{"compound": "rutile tin(IV) oxide", "space_group": "P4_2/mnm, No. 136", "system": "B_{Sn} defect, charge state -1, off-site B (interstitial–vacancy-like), free-carrier scattering neglected, defect concentration 1×10²⁰ cm⁻³, directionally averaged", "method": "HSE06 (partly with r²SCAN force constants) + T-matrix and Boltzmann transport", "remark": "the same calculation in r2SCAN missed its lab check on dopants that give free carriers; the defect's scattering is probably a little low", "lattice thermal conductivity at 300 K with defect scattering from force-constant changes only [W m-1 K-1]": 26.7}
{"compound": "3C-carborundum", "system": "Pd_{Si} defect, charge +2, defect conc. 1E20 cm-3, w/o free-carrier scattering", "method": "HSE06 (partly with r²SCAN force constants) + T-matrix and Boltzmann transport", "remark": "the same calculation in r2SCAN missed its lab check on dopants that give free carriers; the defect's scattering is probably a little low; may not be converged in the phonon mesh; from a small supercell, whose images affect the defect strongly", "lattice contribution to thermal conductivity at 300 K including boundary scattering with L_b = 20 nm [W m-1 K-1]": 30.3, "lattice contribution to thermal conductivity at 300 K including boundary scattering with L_b = 100 nm [W m-1 K-1]": 65.8, "lattice contribution to thermal conductivity at 300 K including boundary scattering with L_b = 1000 nm [W m-1 K-1]": 105}
{"compound": "wurtzite gallium mononitride", "space_group": "P6_3mc, No. 186", "system": "Be_{Ga} defect, q = -1, defect density 1×10²⁰ cm⁻³, without phonon-carrier scattering, orientational average", "method": "PBEsol (partly with r²SCAN force constants) + T-matrix and Boltzmann transport", "remark": "the same calculation in r2SCAN missed its lab check on dopants that give free carriers; the defect's scattering is probably a little low", "lattice contribution to thermal conductivity at 300 K including boundary scattering with L_b = 20 nm [W m-1 K-1]": 16.9, "lattice contribution to thermal conductivity at 300 K including boundary scattering with L_b = 100 nm [W m-1 K-1]": 40.1, "lattice contribution to thermal conductivity at 300 K including boundary scattering with L_b = 1000 nm [W m-1 K-1]": 85.6}
{"compound": "cubic boron monoarsenide", "system": "Se_{As} defect, charge +1, defect conc. 1E20 cm-3, w/o free-carrier scattering", "method": "r²SCAN + T-matrix and Boltzmann transport", "remark": "this method missed its lab check on dopants that give free carriers", "lattice thermal conductivity κ_L at 300 K in the mass-only approximation for defect scattering [W m-1 K-1]": 1270, "lattice thermal conductivity at 300 K with defect scattering from force-constant changes only [W m-1 K-1]": 863}
{"compound": "wurtzite aluminium nitride", "space_group": "P6_3mc, No. 186", "system": "Cr_{Al} defect, charge state +1, 2 unpaired electrons, free-carrier scattering neglected, defect concentration 1 × 10²⁰ cm⁻³, directionally averaged", "method": "PBEsol (partly with r²SCAN force constants) + T-matrix and Boltzmann transport", "remark": "the same calculation in r2SCAN missed its lab check on dopants that give free carriers; leaves out scattering by the defect's spin or reorientation", "lattice thermal conductivity κ_L at 300 K in the mass-only approximation for defect scattering [W m-1 K-1]": 221}
{"compound": "wurtzite zinc monoxide", "space_group": "P6_3mc, No. 186", "system": "zinc monovacancy (V_Zn), -2 charge state, excluding phonon scattering by free carriers, isotropic average", "method": "PBEsol (partly with r²SCAN force constants) + T-matrix and Boltzmann transport", "remark": "the same calculation in r2SCAN missed its lab check on dopants that give free carriers; the defect's scattering is probably a little low; a lower structure may have been missed; this charge state may not be the stable one; rough, as an atom is too loosely held to be harmonic", "κ_ph (T = 300 K, n_def = 1 × 10¹⁷ cm⁻³) [W m-1 K-1]": 46.3, "κ_L at 300 K with 1 × 10¹⁸ defects/cm³ [W m-1 K-1]": 45.4, "k_L (300 K, defect conc. 1e19 cm⁻³) [W m-1 K-1]": 39.5, "κ_latt(300 K) at a defect concentration of 1×10²⁰ cm⁻³ [W m-1 K-1]": 21.4, "300 K lattice thermal conductivity at a defect density of 1E21 cm-3 [W m-1 K-1]": 6.70}
{"compound": "wurtzite beryllium monoxide", "system": "N_{O} defect, q = -1, defect density 1×10²⁰ cm⁻³, without phonon-carrier scattering, orientational average", "method": "r²SCAN + T-matrix and Boltzmann transport", "remark": "this method missed its lab check on dopants that give free carriers; the defect's scattering is probably a little low; the change in the bonds probably reaches beyond the atoms calculated", "lattice thermal conductivity at 300 K with defect scattering from force-constant changes only [W m-1 K-1]": 295}
{"compound": "diamond cubic elemental silicon", "system": "Cr_{i} defect, defect conc. 1E20/cm3, q = +1, 5 unpaired e⁻, excl. free-carrier scattering", "method": "PBEsol (partly with r²SCAN force constants) + T-matrix and Boltzmann transport", "remark": "the same calculation in r2SCAN missed its lab check on dopants that give free carriers; leaves out scattering by the defect's spin or reorientation", "phonon thermal conductivity at 300 K including only the defect's force-constant perturbation and not its mass [W m-1 K-1]": 111}
{"compound": "diamond (carbon)", "system": "Pt_{C} defect, -1 charge state with 3 unpaired e⁻, excluding scattering by free carriers", "method": "r²SCAN + T-matrix and Boltzmann transport", "remark": "this method missed its lab check on dopants that give free carriers; leaves out scattering by the defect's spin or reorientation", "κ_ph (T = 300 K, n_def = 1 × 10¹⁷ cm⁻³) [W m-1 K-1]": 2310, "κ_L at 300 K with 1 × 10¹⁸ defects/cm³ [W m-1 K-1]": 2150, "k_L (300 K, defect conc. 1e19 cm⁻³) [W m-1 K-1]": 1430, "κ_latt(300 K) at a defect concentration of 1×10²⁰ cm⁻³ [W m-1 K-1]": 438}
{"compound": "alpha-aluminum(III) oxide", "space_group": "R-3c, No. 167", "system": "As_{O} defect, q = -1, defect density 1×10²⁰ cm⁻³, without phonon-carrier scattering, orientational average", "method": "PBEsol (partly with r²SCAN force constants) + T-matrix and Boltzmann transport", "remark": "the same calculation in r2SCAN missed its lab check on dopants that give free carriers; the defect's scattering is probably a little low", "lattice thermal conductivity at 300 K with defect scattering from force-constant changes only [W m-1 K-1]": 25.5}
{"compound": "germanium-I", "system": "Li_{i} defect, charge +1, defect conc. 1E20 cm-3, w/o free-carrier scattering", "method": "r²SCAN + T-matrix and Boltzmann transport", "remark": "this method missed its lab check on dopants that give free carriers", "phonon thermal conductivity at 300 K including only the defect's force-constant perturbation and not its mass [W m-1 K-1]": 54.4}
{"compound": "zinc-blende aluminium arsenide", "system": "Si_{As} defect, charge -1, defect conc. 1E20 cm-3, w/o free-carrier scattering", "method": "PBEsol (partly with r²SCAN force constants) + T-matrix and Boltzmann transport", "remark": "the same calculation in r2SCAN missed its lab check on dopants that give free carriers; the defect's scattering is probably a little low", "lattice contribution to thermal conductivity at 300 K including boundary scattering with L_b = 20 nm [W m-1 K-1]": 7.28, "lattice contribution to thermal conductivity at 300 K including boundary scattering with L_b = 100 nm [W m-1 K-1]": 17.0, "lattice contribution to thermal conductivity at 300 K including boundary scattering with L_b = 1000 nm [W m-1 K-1]": 34.2}